First-principles data

* MoN₂O₂Ti [C2/m], (001) slab, film thickness 6.3 Å: r2SCAN meta-GGA computed smallest direct gap 1.994 eV
* InAl4Sb5 [R3m], (11-20) surface, 6.6 Å film: DFT-LDA (remark: doubtful: so small a gap may close between the k-points) computed band gap 0.02 eV
* Mo₄Ta, (0001)-oriented slab, t_film ≈ 14 Å, surface ∥ parent {111}_cubic, outermost Mo → W: DFT (PBEsol) work function 4.23 eV
* rock salt LuS [Fm-3m]: DFT (PBEsol) density of states within about 0.4 eV of the Fermi level 0.398 states/eV per atom